Calculated properties

Formula & Theory & Remark & Defect formation energy at the boundary minus that of the same defect in bulk NiSi [eV] \\
\hline
diffusion of C on interstitial sites along the (110) twin boundary in NiSi of MnP type & GGA-PBEsol & not checked against measurements & -0.73 \\